Simulation summary

compound, symmetry, case, theory, minimum Si–N distance at maximum stress among atoms that are neighbors in the unstrained crystal [angstrom], length of the longest original Si–N bond at the stress maximum [angstrom], minimum Si–O distance at maximum stress among atoms that are neighbors in the unstrained crystal [angstrom], length of the longest original Si–O bond at the stress maximum [angstrom]
N2OSi2, Cmc21, "Si2N2O-type (a > b > c), shear in the [010] direction on the (001) plane, remaining stresses relaxed to zero", r2SCAN meta-GGA, 1.68, 1.80, 1.61, 1.64